Computed values

We ran rev-vdW-DF2 on the reaction RuCp2* + O* → Ru(cyclo[CCHCHCHCH])(Cp)* + OH* on Ru(0001) and found that its transition-state C–H bond length for the bond being broken is 1.68 Å, its r(H···O) of the newly forming bond in the transition structure is 1.97 Å, its imaginary frequency of the transition state (magnitude, rigid slab) is 371 1/cm, its net Bader charge on the adsorbate in the activated complex is -0.68 e and its ΔZPE‡ (forward) is -0.10 eV.